Calculated properties

Within DFT (LDA), SnWMoS6 (space group No. 8) (remark: doubtful) is found to have a hole mass (harmonic mean over directions) of 1.087 m_e.
Within DFT-r2SCAN, CaCdOS (space group No. 25) (remark: doubtful) is found to have a hole mass (harmonic mean over directions) of 0.758 m_e.
TlHF2 (space group No. 140) was studied in DFT-PBEsol, where its hole mass (harmonic mean over directions) equals 1.085 m_e, its shear modulus (Hill average) equals 8.11 GPa, its Young's modulus (Hill average) equals 22.42 GPa, its elastic constant C11 equals 43.85 GPa and its elastic constant C12 equals 26.95 GPa.
Sr6Se2TeS3 (space group No. 8) was studied in DFT-r2SCAN, where its hole mass (harmonic mean over directions) equals 0.559 m_e and its energy of mixing from Sr3SeTe2 and Sr3SeS2 in the P-3m1 structure equals 22.83 meV/atom.
Ba4PBr5 (space group No. 71) was studied in optB88-vdW, where its hole mass (harmonic mean over directions) equals 2.391 m_e.
Within DFT (LDA), TeAsCl (space group No. 186) is found to have a hole mass (harmonic mean over directions) of 0.678 m_e.
LiCu2TaSe3S (space group No. 8) was studied in DFT-PBEsol (remark: doubtful), where its hole mass (harmonic mean over directions) equals 0.696 m_e.
CsLu2Br7 (space group No. 65) was studied in LAK (remark: doubtful), where its hole mass (harmonic mean over directions) equals 1.960 m_e.
BaTiAsPO8 (space group P3) was studied in EV93, where its hole mass (harmonic mean over directions) equals 3.292 m_e.
BaTiP2O8 (space group No. 147) was studied in DFT (LDA), where its hole mass (harmonic mean over directions) equals 2.607 m_e.
Within r2SCAN+rVV10, a sheet of PbAt2 (space group P63mc) (2 layers) is found to have a hole mass (harmonic mean over directions) of 1.166 m_e.
CaZnAsCl (space group No. 166) was studied in optB86b-vdW, where its hole mass (harmonic mean over directions) equals 0.302 m_e.
Within DFT-r2SCAN, NaAcPb2S4 (space group No. 139) is found to have a hole mass (harmonic mean over directions) of 0.170 m_e.
Within SOGGA, Sb3As5Se12 (space group No. 6) (remark: doubtful) is found to have a hole mass (harmonic mean over directions) of 0.711 m_e.
Within mTASK, half-Heusler ZrPdGe is found to have a hole mass (harmonic mean over directions) of 0.404 m_e.
Within DFT (LDA), Sr2MgBi2 (space group No. 36) is found to have a hole mass (harmonic mean over directions) of 0.463 m_e.